Computed values

According to LDA, tetragonal HfNbTi$_2$O$_8$ (P-4m2) has a net magnetic moment μ of 0.1 μB per atom.